First-principles data

Q: What does LDA give for wurtzite CdSe [P63mc]?
A: The electron effective mass is 0.05 m_e.
Experiment gives it an electron mass of 0.13 m_e (mean value).

Q: What does HSE give for LaScTaNbO8 [P2]?
A: The calculated band gap is 5.09 eV.